DFT results

formula, symmetry, system, functional, remark, result
beta-Ge3N4, No. 176, "Sb substitutional on Ge (SbGe), site fraction 1/12", PBE+D3(BJ), doubtful, calculated widest gap near the Fermi level 1.474 eV
Li4Nb3Mn3Te2O16, No. 8, "neutral Li vacancy (VLi) (site 2 of 4), 28-atom host supercell", PBE0, not the ground state, calculated widest gap near the Fermi level 2.769 eV; calculated gap between filled and empty levels 2.769 eV; net spin moment of the cell 15 μB; largest spin moment on one atom 4.193 μB